- one N atom replacing one O atom in amorphous In-Zn oxide (In:Zn atomic ratio 5:1), Fermi level at the conduction band minimum, against ½N2 and ½O2: DFT-r2SCAN (remark: a learned potential made the glass; not checked against measurements, and a related check on crystals missed) standard deviation of the formation energy over sites, charge state -1 0.27 eV
- interstitial oxygen in amorphous indium gallium oxide (In:Ga = 1:2), Fermi level at the conduction band minimum, against ½O2: DFT-HSE06 (remark: a learned potential made the glass; not checked against measurements, and a related check on crystals missed) standard deviation of the formation energy over sites, charge state -2 0.29 eV
- O-vacancy defect in an a-In-Ti-O film composition of In:Ti = 5:1 (atomic), Fermi level at the conduction band minimum, against ½O2: DFT-HSE06 (remark: a learned potential made the glass; not checked against measurements; single trapped electrons weren't searched, and may be lower in hybrids; some of its traps are shallow in r2SCAN, and may ionise in a larger cell) standard deviation of the formation energy over sites, charge state 0 0.62 eV
- Cl on O's site in amorphous In-Zn oxide (In:Zn = 1:5), Fermi level at the conduction band minimum, against ½Cl2 and ½O2: HISS (remark: a learned potential made the glass; not checked against measurements; the sites that gave a value needn't be typical; some sites trap no further electrons; some of its traps are shallow in r2SCAN, and may ionise in a larger cell) standard deviation of the formation energy over sites, charge state -1 1.16 eV
- an O vacancy holding one H in amorphous In-Ta oxide (In:Ta = 5:1), Fermi level at the conduction band minimum, against ½O2 and ½H2: HISS (remark: a learned potential made the glass; not checked against measurements; single trapped electrons weren't searched, and may be lower in hybrids) standard deviation of the formation energy over sites, charge state +1 0.57 eV
- O-vacancy defect in an a-Ga-Sn-O film composition of Ga:Sn = 1:1 (atomic), Fermi level at the conduction band minimum, against ½O2: HISS (remark: a learned potential made the glass; not checked against measurements; some of its traps are shallow in r2SCAN, and may ionise in a larger cell; at some sites another trap is over 1 eV lower) standard deviation of the formation energy over sites, charge state 0 0.59 eV